Computed values

formula, symmetry, case, functional, remark, result
β-diantimony trioxide, -, Te-for-Sb substitution (Te(Sb)), r2SCAN with HSE06 band edges, -, transition level (+/3−) above E_v 2.10 eV; transition level (+/3−) below E_c 1.10 eV
polonium(IV) oxide, #225, Ta-for-Po substitution (Ta(Po)), DFT-HSE06, -, donor level (+/0) above E_v 2.58 eV; donor ionization energy (+/0) 0.00 eV
scheelite calcium tungsten oxide, -, La-for-Ca substitution (La(Ca)), r2SCAN with HSE06 band edges, further charges may be stable, donor level (+/0) above E_v 4.46 eV; donor ionization energy (+/0) 1.23 eV
Na4CdU3N8, R-3m, Cd vacancy, DFT-HSE06, further charges may be stable, transition level (4+/3+) above E_v 0.29 eV; transition level (4+/3+) below E_c 1.98 eV; triple donor level (3+/2+) above E_v 0.62 eV; triple donor level (3+/2+) below E_c 1.65 eV; double donor level (2+/+) above E_v 0.63 eV; double donor level (2+/+) below E_c 1.64 eV
KSb, #14, "Se-for-Sb substitution (Se(Sb)), 4e Wyckoff site, (x, y, z) = (0.32, 0.6, 0.29)", r2SCAN+rVV10 with HSE06 band edges, -, donor level (+/0) above E_v 0.54 eV; donor ionization energy (+/0) 0.69 eV; acceptor ionization energy (0/−) 0.79 eV; acceptor level (0/−) below E_c 0.44 eV
Y4Ti3GeO14, R-3m, "N on O's site, site 18h at 0.14 0.86 0.69", r2SCAN with HSE06 band edges, -, triple donor level (3+/2+) above E_v 1.61 eV; triple donor level (3+/2+) below E_c 2.88 eV
zirconium oxide, #137, Cu-for-Zr substitution (Cu(Zr)), DFT-HSE06, further charges may be stable, double donor level (2+/+) above E_v 1.21 eV; double donor level (2+/+) below E_c 4.51 eV; transition level (+/2−) above E_v 1.53 eV; transition level (+/2−) below E_c 4.19 eV; triple acceptor level (2−/3−) above E_v 3.83 eV; triple acceptor level (2−/3−) below E_c 1.88 eV
orthorhombic-II hafnium dioxide, -, Ta-for-Hf substitution (Ta(Hf)), DFT-HSE06, -, donor level (+/0) above E_v 4.36 eV; donor ionization energy (+/0) 0.62 eV; acceptor ionization energy (0/−) 4.81 eV; acceptor level (0/−) below E_c 0.17 eV
Li3TlTiS4, #215, S vacancy (V(S)), DD-RSH-CAM, further charges may be stable, double donor level (2+/+) above E_v 0.72 eV; double donor level (2+/+) below E_c 3.88 eV; donor level (+/0) above E_v 3.61 eV; donor ionization energy (+/0) 0.99 eV
diamond cubic Si, Fd-3m, Au on Si's site next to Sn on Si's site, DFT-r2SCAN, -, donor level (+/0) above E_v 0.19 eV; acceptor ionization energy (0/−) 0.57 eV
MgGa2GeN4, #121, Ge vacancy (V(Ge)), r2SCAN with HSE06 band edges, further charges may be stable, transition level (4+/3+) above E_v 0.58 eV; transition level (4+/3+) below E_c 2.85 eV; triple donor level (3+/2+) above E_v 0.88 eV; triple donor level (3+/2+) below E_c 2.55 eV; double donor level (2+/+) above E_v 1.16 eV; double donor level (2+/+) below E_c 2.26 eV
platinum diarsenide, #205, Sn-for-As substitution (Sn(As)), DD-RSH-CAM, -, acceptor ionization energy (0/−) 0.00 eV; acceptor level (0/−) below E_c 0.37 eV
moskvinite-(Y) (KNa2YSi6O15), -, Zr-for-Y substitution (Zr(Y)), DFT-HSE06, further charges may be stable, donor level (+/0) above E_v 5.89 eV; donor ionization energy (+/0) 0.82 eV
Li6NBr3, #73, "Li vacancy (V(Li)), Wyckoff site 16f, x = 0.11, y = 0.11, z = 0.46", r2SCAN with HSE06 band edges, -, acceptor ionization energy (0/−) 1.71 eV; acceptor level (0/−) below E_c 1.78 eV
Li6Ho(BO3)3, #14, "F-for-O substitution (F(O)), 4e Wyckoff site, (x, y, z) = (0.41, 0.55, 0.32)", DFT-HSE06, 4f levels left out, transition level (+/−) above E_v 4.98 eV; transition level (+/−) below E_c 1.61 eV
CuGaOS, P21/c, Mg on Ga's site, r2SCAN with HSE06 band edges, -, acceptor ionization energy (0/−) 0.13 eV; acceptor level (0/−) below E_c 1.21 eV
GaAl3N4, Pm, "N vacancy, site 1a at 0.88 0 0.34", r2SCAN with HSE06 band edges, further charges may be stable, triple donor level (3+/2+) above E_v 0.66 eV; triple donor level (3+/2+) below E_c 4.27 eV; double donor level (2+/+) above E_v 0.82 eV; double donor level (2+/+) below E_c 4.11 eV; donor level (+/0) above E_v 3.90 eV; donor ionization energy (+/0) 1.03 eV
tungsten sulfide selenide, #187, "antisite S on the W sublattice (S(W)), 1d site at (1/3, 2/3, 0.5)", r2SCAN+rVV10 with HSE06 band edges, further charges may be stable, acceptor ionization energy (0/−) 0.99 eV; acceptor level (0/−) below E_c 0.18 eV
FeSi-type ruthenium monosilicide, #198, Al-for-Si substitution (Al(Si)), DFT-HSE06, -, acceptor ionization energy (0/−) 0.01 eV; acceptor level (0/−) below E_c 0.75 eV
yttrium trifluoride, #176, Zr-for-Y substitution (Zr(Y)), r2SCAN with HSE06 band edges, -, donor level (+/0) above E_v 7.62 eV; donor ionization energy (+/0) 2.81 eV; acceptor ionization energy (0/−) 9.17 eV; acceptor level (0/−) below E_c 1.26 eV; double acceptor level (−/2−) above E_v 9.54 eV; double acceptor level (−/2−) below E_c 0.89 eV
Cs2RbInP2, #72, antisite In on the Rb sublattice (In(Rb)), DD-RSH-CAM, further charges may be stable, transition level (2+/0) above E_v 0.67 eV; transition level (2+/0) below E_c 1.25 eV
Sr2ScGaS5, #36, "N-for-S substitution (N(S)), Wyckoff position 4a (0, 0.05, 0.64)", DFT-HSE06, -, acceptor ionization energy (0/−) 0.88 eV; acceptor level (0/−) below E_c 2.05 eV
Sr6ZrO8, #225, Zr self-interstitial (Zr(i)), r2SCAN with HSE06 band edges, -, acceptor ionization energy (0/−) 5.05 eV; acceptor level (0/−) below E_c 0.25 eV; double acceptor level (−/2−) above E_v 5.08 eV; double acceptor level (−/2−) below E_c 0.22 eV
boron nitride, #216, H interstitial neighboring a Mg-for-B substitution (H(i)–Mg(B)), DFT-r2SCAN, -, transition level (0/2−) above E_v 4.10 eV